With r²SCAN, we obtain for RuSi2 (P4/mmm, no. 123) a V/N of 14.3 Å^3/atom. With HISS, we obtain for CrTe2 (Pa-3, no. 205) (remark: doubtful) a V/N of 27.1 Å^3/atom. Calculations on W2Nb2CN3 (Pmm2, no. 25) with HSE06 yield a V/N of 10.5 Å^3/atom. Calculations on SrMg3SnN4 (Cm) (+1.5% biaxial strain in the (001) plane) with r²SCAN yield a V/N of 14.3 Å^3/atom.